{"formula": "Co(C6H8N3O2)(H2O)3⁺ (aq)", "case": "octahedral, quartet, ligand bound by 1 amine N, 1 carboxyl O and 1 ring N, protonated at ring N; ligand, in any protonation state: L-histidinate", "xc": "ωB97M-V/SMD//B3LYP-D4 with 12 explicit outer waters", "total intrinsic atomic orbital (IAO) charge on the outer waters [e]": 0.06}
{"formula": "[Fe(C2H3N3)2(OH)(H2O)3]2+ (solvent: water)", "case": "octahedral, sextet, ligand bound by 2 ring N, protonated at ring N ×2; ligand, in any protonation state: 1,2,4-triazole", "xc": "ωB97M-V/SMD//B3LYP-D4 with 12 explicit outer waters", "total intrinsic atomic orbital (IAO) charge on the outer waters [e]": 0.54}
{"formula": "[Y(HSO4)(H2O)8]2+ (solvent: water)", "case": "tricapped trigonal prismatic, singlet, ligand bound by 1 sulfuryl O, protonated at sulfuryl O; ligand, in any protonation state: sulfate", "xc": "ωB97M-V/SMD//B3LYP-D4 with 12 explicit outer waters", "total intrinsic atomic orbital (IAO) charge on the outer waters [e]": 0.66}
{"formula": "aqueous [VF4(OH)(H2O)]⁻", "case": "octahedral, doublet", "xc": "ωB97M-V/SMD//B3LYP-D4 with 12 explicit outer waters", "total intrinsic atomic orbital (IAO) charge on the outer waters [e]": -0.06}
{"formula": "[Co(C2H8N2)3]2+ (solvent: water)", "case": "octahedral, quartet, ligand bound by 6 amine N; ligand, in any protonation state: ethylenediamine", "xc": "ωB97M-V/SMD//B3LYP-D4 with 12 explicit outer waters", "total intrinsic atomic orbital (IAO) charge on the outer waters [e]": 0.16}
{"formula": "[Hf(H3SiO4)2(H2O)6]2+ (solvent: water)", "case": "dodecahedral, singlet, ligand bound by 2 O, protonated at O ×6; ligand, in any protonation state: silicate", "xc": "ωB97M-V/SMD//B3LYP-D4 with 12 explicit outer waters", "total intrinsic atomic orbital (IAO) charge on the outer waters [e]": 0.89}
{"formula": "aqueous [Hf(C6H10NO4)(OH)(H2O)2]", "case": "capped trigonal prismatic, singlet, ligand bound by 2 alcohol O, 1 amine N and 1 carboxyl O; ligand, in any protonation state: bicinate", "xc": "ωB97M-V/SMD//B3LYP-D4 with 12 explicit outer waters", "total intrinsic atomic orbital (IAO) charge on the outer waters [e]": -0.10}
{"formula": "RuI(H2O)5⁺ (aq)", "case": "singlet state, octahedral geometry", "xc": "ωB97M-V/SMD//B3LYP-D4 with 12 explicit outer waters", "total intrinsic atomic orbital (IAO) charge on the outer waters [e]": 0.44}
{"formula": "aqueous [Y(C6H5O2)(H2O)6]²⁺", "case": "dodecahedral, singlet, ligand bound by 1 phenolic O and 1 phenolic OH, protonated at coordinated phenolic O; ligand, in any protonation state: catecholate", "xc": "ωB97M-V/SMD//B3LYP-D4 with 12 explicit outer waters", "total intrinsic atomic orbital (IAO) charge on the outer waters [e]": 0.54}
{"formula": "aqueous [AsO3(C6H5O2)]²⁻", "case": "tetrahedral, singlet, ligand bound by 1 phenolic O, protonated at phenolic O; ligand, in any protonation state: catecholate", "xc": "ωB97M-V/SMD//B3LYP-D4 with 12 explicit outer waters", "total intrinsic atomic orbital (IAO) charge on the outer waters [e]": -0.61}
{"formula": "[Ge(C2O4)(H2O)]⁰(aq)", "case": "trigonal pyramidal, singlet, ligand bound by 2 carboxyl O; ligand, in any protonation state: oxalate", "xc": "ωB97M-V/SMD//B3LYP-D4 with 12 explicit outer waters", "total intrinsic atomic orbital (IAO) charge on the outer waters [e]": 0.13}
{"formula": "[Hg(CH2N5)2(H2O)3]⁰(aq)", "case": "square pyramidal, singlet, ligand bound by 2 ring N; ligand, in any protonation state: 5-aminotetrazolate", "xc": "ωB97M-V/SMD//B3LYP-D4 with 12 explicit outer waters", "total intrinsic atomic orbital (IAO) charge on the outer waters [e]": -0.18}
{"formula": "aqueous [Co(HSO4)(H2O)5]²⁺", "case": "octahedral, singlet, ligand bound by 1 sulfuryl O, protonated at sulfuryl O; ligand, in any protonation state: sulfate", "xc": "ωB97M-V/SMD//B3LYP-D4 with 12 explicit outer waters", "total intrinsic atomic orbital (IAO) charge on the outer waters [e]": 0.86}
{"formula": "[Pt(C5H7O2)(OH)(H2O)]⁰(aq)", "case": "square planar, singlet, ligand bound by 2 carbonyl O; ligand, in any protonation state: acetylacetonate", "xc": "ωB97M-V/SMD//B3LYP-D4 with 12 explicit outer waters", "total intrinsic atomic orbital (IAO) charge on the outer waters [e]": -0.12}
{"formula": "[Hf(C4H3O5)(OH)3]²⁻ dianion in the aqueous phase", "case": "octahedral, singlet, ligand bound by 1 alcohol O and 2 carboxyl O; ligand, in any protonation state: L-malate", "xc": "ωB97M-V/SMD//B3LYP-D4 with 12 explicit outer waters", "total intrinsic atomic orbital (IAO) charge on the outer waters [e]": -0.59}